First-principles data

When LiBe4B3N6 in P-3m1 is calculated with r²SCAN, the net magnetization is 0.00 μ_B/atom.

When TlCoCl3 in Pm-3m is calculated with r2SCAN+rVV10, the E_f is -1.10 eV/atom.